## bare C54-TiSi2(001), surface Ti atom (bonded to 7 Si, and to C of the adsorbate; level with the adsorbate-free surface's top heavy atom) beside intact adsorbed BMe3, coverage 0.64 per nm²
RPBE ΔSCF on r2SCAN+rVV10 geometries results
remark: its lab check passed, but had no case like this; the thin slab distorts; the surface is metastable, as it has a lower form; its calibration, in a metal, may not carry over; a bond of the surface opens
Ti 2p3/2 binding energy (referenced to the Fermi level, calibrated to one measured line): 453.95 eV